DFT results

Crystal & System & Theory & Remark & Result \\
\hline
substrate-free ZrO$_{2}$ film 5 cation layers thick, cut parallel to the (111) plane of the monoclinic P21/c crystal & with 2 × (O replaced by NH) on each face per 49 Å² cell & r2SCAN+rVV10 & not checked against measurements & mean surface M–(μ_4-N) bond distance 2.15 Å; mean Bader charge q$_{B}$ of μ_4-N at the surface -1.69 e; avg. M–NH$_{2}$ bond length (surface NH$_{2}$, bound to 2 cations) 2.33 Å; average q$_{Bader}$ of surface NH$_{2}$ bound to 2 cations -0.65 e; mean surface M–(μ_2-O) bond distance 2.02 Å; mean Bader charge q$_{B}$ of μ_2-O at the surface -1.29 e \\
substrate-free Hf$_{0.5}$Zr$_{0.5}$O$_{2}$ film with a thickness of 8 cation layers, cut parallel to the (110) plane of the polar Pca21 crystal & polar axis c, Hf and Zr in alternate planes, with 1 × (3 O replaced by 2 N) on each face per 37 Å² cell & r2SCAN+rVV10 & not checked against measurements & mean bond length of N bound to 4 cations (inside the film) 2.16 Å; mean Bader charge of N bound to 4 cations (inside the film) -1.67 e \\
slab model of the tetragonal HfO$_{2}$ (100) surface (P42/nmc, free-standing, 8 cation layers) & indexed on a 3.6 × 3.6 × 5.2 Å cell, with 1 × (3 O replaced by 2 N) on each face per 37 Å² cell & r2SCAN+rVV10 & not checked against measurements; it may have no barrier to the lower form; only metastable & mean bond length of N bound to 4 cations (inside the film) 2.14 Å; mean Bader charge of N bound to 4 cations (inside the film) -1.69 e \\
unsupported slab model of β-Ga$_{2}$O$_{3}$($\bar{2}$01) built from 6 cation layers of the C2/m crystal & indexed on a 12.2 × 3.0 × 5.8 Å cell, 2×1 cell, with 1 × (3 O replaced by 2 N) on each face per 45 Å² cell & r2SCAN+rVV10 & not checked against measurements & mean surface M–(μ_4-N) bond distance 1.94 Å; mean Bader charge q$_{B}$ of μ_4-N at the surface -1.56 e; mean surface M–(μ_2-O) bond distance 1.78 Å; mean Bader charge q$_{B}$ of μ_2-O at the surface -1.22 e; mean surface M–(μ_3-O) bond distance 1.93 Å; mean Bader charge q$_{B}$ of μ_3-O at the surface -1.26 e \\
free-standing (0001) film of 5 cation layers cut from layered hexagonal (P63/mmc) AlN & indexed on a 3.3 × 3.3 × 4.1 Å cell, bare & r2SCAN+rVV10 & not checked against measurements & mean surface M–(μ_4-N) bond distance 1.95 Å; mean Bader charge q$_{B}$ of μ_4-N at the surface -2.40 e \\
free-standing (0001) film of 4 cation layers cut from layered hexagonal (P63/mmc) GaN & indexed on a 3.3 × 3.3 × 4.7 Å cell, bare & r2SCAN+rVV10 & not checked against measurements & ⟨d$_{M}$–N⟩ for μ_4-N at the higher-E$_{vac}$ surface 2.01 Å; mean QTAIM charge of N coordinated by 4 cations at the surface with the higher vacuum level -1.61 e \\
free-standing θ-Al$_{2}$O$_{3}$(001) slab (C2/m) with 6 cation layers & indexed on a 11.8 × 2.9 × 5.6 Å cell, 2×1 cell, with 1 × (3 O replaced by 2 N) on each face per 34 Å² cell & r2SCAN+rVV10 & not checked against measurements & mean surface M–(μ_4-N) bond distance 1.91 Å; mean Bader charge q$_{B}$ of μ_4-N at the surface -2.40 e; mean surface M–(μ_2-O) bond distance 1.78 Å; mean Bader charge q$_{B}$ of μ_2-O at the surface -1.61 e; mean surface M–(μ_3-O) bond distance 1.87 Å; mean Bader charge q$_{B}$ of μ_3-O at the surface -1.67 e \\